Formula, Symmetry, System, Theory, Remark, net magnetic moment of the simulation cell (spin only) [μB], Highest spin moment of any atom [μB]
Ca4Hf3ZrS12, Pm, "neutral S vacancy (site 7 of 12), 40-atom cell", PBE, doubtful, 0.326, 0.143
ordered Hf₀.₂₅Zr₀.₂₅Ti₀.₅O₂, "Pmm2, orthorhombic", "neutral native Zr interstitial, 24-atom cell", r2SCAN, doubtful, 0.125, 0.062
ordered In₀.₅Ga₀.₂₅Al₀.₂₅N, "Pm, monoclinic", "N-site C (site 4 of 4), 1 in 16", r2SCAN, -, 0.926, 0.277
gallium indium nitride Ga₂InN₃, "P3m1, trigonal", "neutral native N interstitial, 24-atom cell", LDA, -, 1.042, 0.487